Sc2GaAlO6 [Cm], at 2.5 GPa | GGA-PBE | maximum distance from Sc to its first-shell neighbors: 2.354 Å | ΔV/V: -2.052 %
ScPb2TaO6 [Pmm2], -0.5% biaxial strain in the (001) plane | GGA-PBEsol | maximum distance from Sc to its first-shell neighbors: 2.206 Å | relative change in the (001) interplanar spacing: 0.707 %
ScTaO4 [Cmc21], +2.4% uniaxial strain along [100] | r²SCAN | maximum distance from Sc to its first-shell neighbors: 2.590 Å | average Poisson strain: -0.865 %
InSc4N5 [C2/m], -1% [100] uniaxial strain | GGA-PBEsol | maximum distance from Sc to its first-shell neighbors: 2.269 Å | average Poisson strain: 0.207 %